Calculated properties

CaHgF4 (calcium mercury fluoride) (space group Cmmm, No. 65) by PBEsol → cell volume per atom 16.3 Å3/atom
YInAl2N4 (yttrium indium aluminum nitride) (space group P4/mmm, No. 123), on the lattice of ScInAl2N4 by PBEsol → calculated band gap 0.59 eV
β-caesium chloride by PBE → calculated band gap 4.93 eV [experiment: CsCl (CsCl type, Pm-3m): band gap 8.3 eV (mostly low-temperature values)]
LuGa3O6 (lutetium gallium oxide) (space group Cm, No. 8) by revPBE (remark: doubtful: it includes the strain energy of another functional's geometry) → ΔHf -2.09 eV atom⁻¹